- Hg<sub>4</sub>BrCl<sub>5</sub>I<sub>2</sub> (Fmm2): rVV10 (remark: doubtful: the cell and its end members may not have kept one structure) formation energy referenced to the Pmm2 phases of Hg<sub>2</sub>Br<sub>3</sub>I and Hg<sub>2</sub>Cl<sub>3</sub>I 4.181 meV per atom